Calculated properties

Ta3Ga2N (space group P4132), (211) surface by r2SCAN+rVV10 -> vacuum work function 3.92 eV
Hf$_{35}$Ir (space group No. 187), NSP calculation by r2SCAN meta-GGA -> volume 22.0 Å³ per atom
BaO$_6$SrWZn (space group No. 216) by r2SCAN meta-GGA -> density 7.29 g/cm^3, signed distance to the hull of all other phases (positive above) 13 meV per atom, cohesive energy 5.73 eV per atom
2H delafossite AlCuO$_2$ by r2SCAN+U+rVV10 -> total magnetic moment per atom 0.00 Bohr magnetons per atom
Si2Se (space group Cmcm), (010) surface by r2SCAN+D4 -> surface energy per unit area 0.12 J m⁻²
BeGe$_2$N$_4$Zn (space group No. 7), carriers: holes by HSE06 with spin-orbit coupling where it matters, at 300 K -> HSE06 hole DOS mass 1.41 m0
CuInS$_5$Zn$_3$ (space group No. 20) by r2SCAN meta-GGA -> enthalpy of formation -0.84 eV per atom
Au$_{12}$Cu$_6$Li (space group No. 148), V$_{\mathrm{Cu}}^{×}$ defect by r2SCAN meta-GGA -> change in net magnetic moment per vacancy 0.00 Bohr magnetons
NaO$_7$P$_2$RbZn (space group No. 14) by HSE06 hybrid DFT -> calculated bandgap 6.27 eV
β-Ga$_2$O$_3$ (space group No. 12) by an optimally tuned hybrid (PBE-based) -> tuned fraction of short-range exact exchange 27.5 %, Wannier function spread (tuning orbital) 1.05 Å²
Ba$_2$LuO$_4$ (space group No. 139) by r2SCAN meta-GGA -> density 6.96 g/cm^3, signed distance to the hull of all other phases (positive above) 48 meV per atom, cohesive energy 5.81 eV per atom, electronic density of states at the Fermi level N(E$_F$) 0.61 per eV per atom
CuMgO2 (space group Cmme) by r2SCAN meta-GGA -> density 5.28 g/cm^3, signed distance to the hull of all other phases (positive above) 38 meV per atom, cohesive energy 4.66 eV per atom
(01-18)-oriented ordered Hf$_{0.25}$Ti$_{0.75}$N surface (space group No. 166) by r2SCAN meta-GGA -> surface energy per unit area 1.47 J m⁻²
(1 0 1)-oriented Cu$_{19}$Sn$_{16}$ surface (space group No. 1) by r2SCAN meta-GGA -> surface energy per unit area 0.87 J m⁻²
ordered Mg$_{0.5}$Hg$_{0.25}$Zn$_{0.25}$S (space group No. 121) by r2SCANh -> calculated bandgap 2.81 eV
MnCo5Ga4 (space group P4/mmm) by r2SCAN meta-GGA -> largest atomic magnetic moment 3.30 Bohr magnetons, magnetisation μ$_{0M}$ 0.48 T, absolute spin polarisation at the Fermi level 11 %, energy of the lowest non-ferromagnetic order relative to the ferromagnetic state 6 meV per magnetic atom
La$_4$O$_{18}$Si$_5$Tc (space group No. 1) by r2SCAN meta-GGA -> largest atomic magnetic moment 0.49 Bohr magnetons, magnetisation μ$_{0M}$ 0.03 T
Ag$_2$GeS$_4$Sr (space group No. 23) by r2SCAN+rVV10 -> total magnetic moment per atom 0.00 Bohr magnetons per atom
Th3TlC (space group Pm-3m) by r2SCAN+rVV10 -> density 11.60 g/cm^3, signed distance to the hull of all other phases (positive above) 28 meV per atom, cohesive energy 6.14 eV per atom, electronic density of states at the Fermi level N(E$_F$) 0.86 per eV per atom
Ge$_3$IrSr (space group No. 107) by r2SCAN meta-GGA -> elongation of the Wulff shape 1.12, flatness of the Wulff polyhedron 1, proportion of the equilibrium particle surface occupied by the dominant facet type 32 %, mean surface energy of the equilibrium morphology 1.02 J m⁻², formation energy at a particle size of 5 nm -0.414 eV per atom, Wulff shape sphericity Ψ 0.96
Na$_7$O$_{32}$Ti$_{16}$ (space group No. 6) by r2SCAN meta-GGA -> volume 10.6 Å³ per atom
wolframite-type InNbO$_4$, V$_{\mathrm{Nb}}^{×}$ defect, Nb-rich chemical potentials by r2SCAN meta-GGA -> formation enthalpy 15.15 eV
(1 0 0)-oriented Bi$_4$CsK$_4$ surface (space group No. 12) by r2SCAN+rVV10 (remark: perhaps lowered by a distortion) -> surface energy per unit area 0.29 J m⁻²
Ge$_2$Rh$_5$Si (space group No. 55) by r2SCAN meta-GGA -> enthalpy of formation -0.58 eV per atom